Formula	Symmetry	Functional	Average nearest-neighbor distance at the 3-coordinate Zr site [Å]
ZrNbC	P2/m	DFT (LDA)	2.276